First-principles data

Calculations on interstitial B in 3C-SiC (space group F-43m) (charge +1, no free-carrier scattering, 1e20 defects/cm³) with r²SCAN + T-matrix and Boltzmann transport (remark: this method missed its lab check on dopants that give free carriers; the defect's scattering is probably a little low; may not be converged in the phonon mesh) yield a reduction of the lattice thermal conductivity at 300 K of 40 % and an added thermal resistivity at 300 K of 1.3 m K/kW.